{"formula": "NbCo4Ir", "sg": "F-43m", "xc": "r2SCAN meta-GGA", "bulk modulus [GPa]": 244}